LiTi$_2$Mn$_2$Al [No. 12] by DFT-r2SCAN => density 4.28 g cm⁻³, energy of cohesion 3.55 eV per atom, Fermi-level density of states 0.717 per eV per atom